Simulation summary

| crystal | space group | method | volume [Å³ per atom] |
|---|---|---|---|
| ClIrTe | R3m | r2SCAN+D4 | 24 |